Simulation summary

At the vdW-DF2 level, Nb substituting for Pt in PtTe2 (C2/m) (1 in 12) shows a density of states within about 0.4 eV of the Fermi level of 0.405 states/eV per atom.
According to LDA, a neutral Ag-on-Co antisite in Co4AgSe8 (I-4m2) (26-atom cell) has a density of states within about 0.4 eV of the Fermi level of 0.640 states/eV per atom.
According to HSEsol, the point defect Br_{Te} in hexagonal Y10In3Te3 (#189) (1 out of 6) has a density of states within about 0.4 eV of the Fermi level of 0.565 states/eV per atom.
At the LDA level, Sr2RhAuN (P4/mmm) shows a density of states within about 0.4 eV of the Fermi level of 0.388 states/eV per atom.
According to WC, the point defect In_{Au} in A15 Zr3Au (#223) (1 out of 8) has a density of states within about 0.4 eV of the Fermi level of 1.021 states/eV per atom.
According to LDA, 2H-TaS2 (#194) has a density of states within about 0.4 eV of the Fermi level of 0.640 states/eV per atom.
At the r2SCAN level, the neutral point defect V_{Hf} in tetragonal Hf2AgZn2 (#127) (30-atom host supercell) shows a density of states within about 0.4 eV of the Fermi level of 0.642 states/eV per atom.
According to PBEsol, the neutral point defect Sn_{Nb} in tetragonal TiNb2Sn (#131) (32-atom host supercell) (remark: doubtful: the average over energy may be far from the value at the Fermi level itself, and can even change the other way) has a density of states within about 0.4 eV of the Fermi level of 1.052 states/eV per atom.
According to HLE17, Mo substituting for Au in Au (Fm-3m) (1 in 27) has a density of states within about 0.4 eV of the Fermi level of 0.261 states/eV per atom, a spin polarisation near the Fermi level of -11.73 %, a net spin moment of the cell of 3.676 μB and a largest spin moment on one atom of 3.288 μB.
At the WC level, the neutral point defect V_{Ca} in hexagonal Ca3ZnAl3Ge2 (#189) (27-atom host supercell) shows a density of states within about 0.4 eV of the Fermi level of 0.283 states/eV per atom.
According to GAM, the point defect Ga_{Fe} in orthorhombic Zr3FeN (#63) (1 out of 6) has a density of states within about 0.4 eV of the Fermi level of 0.779 states/eV per atom.
According to AM05, cubic TiCr2Mn (#216) has a density of states within about 0.4 eV of the Fermi level of 0.727 states/eV per atom.
At the HSE12 level, the point defect Zn_{Fe} in rhombohedral FeCo3PtNi3 (#166) (1 out of 4) shows a density of states within about 0.4 eV of the Fermi level of 0.232 states/eV per atom, a spin polarisation near the Fermi level of -25.01 %, a net spin moment of the cell of 45.62 μB and a largest spin moment on one atom of 3.429 μB.
At the LDA level, the neutral point defect V_{Y} in tetragonal YFeSi (#129) (24-atom host supercell) shows a density of states within about 0.4 eV of the Fermi level of 0.867 states/eV per atom.
According to SCAN+rVV10, the neutral point defect N_{i} in orthorhombic Hf4IrZn3 (#47) (32-atom host supercell) has a density of states within about 0.4 eV of the Fermi level of 0.488 states/eV per atom.
At the HSEsol level, the point defect Sb_{Ge} in tetragonal Zr4NiGe (#97) (1 out of 4) shows a density of states within about 0.4 eV of the Fermi level of 0.842 states/eV per atom.
At the r²SCAN+D3(BJ) level, monoclinic TaPt2Se4STe (#8) shows a density of states within about 0.4 eV of the Fermi level of 0.312 states/eV per atom and an energy of mixing from TaPt2Se5Te and TaPt2S5Te in the Cm structure of 4.680 meV/atom.
At the SOGGA level, the neutral point defect V_{In} (12-fold site) in hexagonal BaPt4In6 (#187) (33-atom host supercell) shows a density of states within about 0.4 eV of the Fermi level of 0.405 states/eV per atom.
At the PBEsol level, tetragonal MoPt4 (#139) shows a density of states within about 0.4 eV of the Fermi level of 1.023 states/eV per atom, a shear modulus (Hill average) of 108.9 GPa, a Young's modulus (Hill average) of 290.2 GPa, an elastic constant C11 of 489.6 GPa, an elastic constant C12 of 153.7 GPa and an elastic constant C13 of 226.9 GPa.
According to PBEsol, Zr substituting for Ta (13-fold site) in Ta3Mn (P4/mmm) (1 in 24) has a density of states within about 0.4 eV of the Fermi level of 0.766 states/eV per atom.
According to LDA, the point defect Sb_{Te} (site 2 of 3) in trigonal Hf2NbS3Te3 (#156) (1 out of 12) has a density of states within about 0.4 eV of the Fermi level of 0.460 states/eV per atom.
According to HSE06, Cu substituting for Pd in IrRh6Pd (P4/mmm) (1 in 4) has a density of states within about 0.4 eV of the Fermi level of 0.859 states/eV per atom.
At the PBEsol level, the point defect Bi_{Co} in B2 TiCo (#221) (1 out of 16) shows a density of states within about 0.4 eV of the Fermi level of 1.140 states/eV per atom, a spin polarisation near the Fermi level of 4.36 % and a largest spin moment on one atom of 0.885 μB.
According to r2SCAN, the point defect Au_{Ta} in hexagonal TaSi2 (16.7% Au doping) has a density of states within about 0.4 eV of the Fermi level of 0.280 states/eV per atom.
At the PBEsol level, a two-dimensional (2D) nanosheet of Hf2TiSe4Te2 (remark: doubtful) shows a density of states within about 0.4 eV of the Fermi level of 0.285 states/eV per atom.
At the HSE06 level, the neutral point defect Ta_{Ti} (site 3 of 3) in trigonal Ti3Ta4SiC4 (#156) (48-atom host supercell) shows a density of states within about 0.4 eV of the Fermi level of 0.391 states/eV per atom.
According to LDA, monoclinic Mg5HfAu6 (#12) has a density of states within about 0.4 eV of the Fermi level of 0.373 states/eV per atom.
According to PBEsol, tetragonal NdBi2O4I (#123) has a density of states within about 0.4 eV of the Fermi level of 0.610 states/eV per atom, a spin polarisation near the Fermi level of 97.60 % and a largest spin moment on one atom of 2.889 μB.
At the optB86b-vdW level, Sb substituting for Si (6-fold site) in TiTaSi (P31m) (1 in 9) (remark: doubtful: the average over energy may be far from the value at the Fermi level itself, and can even change the other way) shows a density of states within about 0.4 eV of the Fermi level of 0.798 states/eV per atom.
At the LDA level, trigonal ZrTiSi (#157) shows a density of states within about 0.4 eV of the Fermi level of 0.815 states/eV per atom.
According to HSE06, Sc6RuBi2 (P-62m) has a density of states within about 0.4 eV of the Fermi level of 0.714 states/eV per atom.
At the PBEsol level, the point defect Cu_{Rh} in tetragonal V5RhSi2 (#115) (1 out of 4) shows a density of states within about 0.4 eV of the Fermi level of 0.739 states/eV per atom.